Calculated properties

transition-state theory on HSE06-D3(BJ)//r2SCAN+rVV10 run on SiO2(101) (α-cristobalite, 4.9 Si-H/nm²), aniline adsorbed, 10 Pa gas pressure, 1.63 nm² cell (remark: not checked against measurements) finished: base-10 logarithm of the equilibrium fractional coverage of the intact adsorbate at 250 °C, without reactions = -8.0
transition-state theory on optB88-vdW//r2SCAN+rVV10 run on clean ruthenium (0001) surface, (cyclopentadienyl)tris(dimethylamido)hafnium adsorbed on a full inhibitor layer of 2,2,6,6-tetramethyl-3,5-heptanedione (enol) (bound by Hthd → C11H19O2* + ½ H2; 1.9 per nm²), 10 Pa gas pressure, 1.57 nm² cell (remark: not checked against measurements; with estimated vibrations) finished: base-10 logarithm of the equilibrium fractional coverage of the intact adsorbate at 250 °C, without reactions = -7.7
transition-state theory on rev-vdW-DF2//r2SCAN+rVV10 run on clean tungsten (110) surface, MoO2Cl2 adsorbed on a full inhibitor layer of aniline (bound by aniline → C6H6N* + ½ H2; 2.0 per nm²), 10 Pa gas pressure, 1.48 nm² cell (remark: not checked against measurements; with estimated vibrations) finished: base-10 logarithm of the equilibrium fractional coverage of the intact adsorbate at 400 °C, without reactions = 0.0
transition-state theory on r2SCAN+rVV10 run on amorphous Si3N4 with 4.3 NH2 and 4.3 NH per nm², methoxo(methyl)bis(methylcyclopentadienyl)hafnium adsorbed, 1.16 nm² cell, gas at 10 Pa (remark: not checked against measurements; one patch of a glass that a learned potential made; the slab has a lower form) finished: base-10 logarithm of the equilibrium fractional coverage of the intact adsorbate at 250 °C, without reactions = -6.6
transition-state theory on HSE06-D3(BJ)//r2SCAN+rVV10 run on amorphous Al2O3 surface with an OH density of 7.2 nm⁻², MoO2Cl2 adsorbed on a full inhibitor layer of chlorotrimethylsilane (bound by SiMe3Cl + H* → SiC3H9* + HCl; 2.7 per nm²), less one molecule per cell,, 10 Pa gas pressure, 1.11 nm² cell (remark: not checked against measurements; one patch of a glass that a learned potential made; the slab has a lower form; with estimated vibrations) finished: base-10 logarithm of the equilibrium fractional coverage of the intact adsorbate at 400 °C, without reactions = -4.8